SrCo6O11 (space group P63/mmc)
functional: r²SCAN
shear modulus: 111 GPa
Young's modulus: 287 GPa

Sr3SnO5 (space group I4/mcm, tetragonal)
functional: r2SCAN+rVV10
shear modulus: 45 GPa
Young's modulus: 113 GPa

Cu2Hg3S4 (space group C2/c, monoclinic)
functional: r2SCAN+rVV10
shear modulus: 15 GPa
Young's modulus: 40 GPa

BiInO4 (space group P2/c, monoclinic)
functional: r²SCAN
shear modulus: 59 GPa
Young's modulus: 156 GPa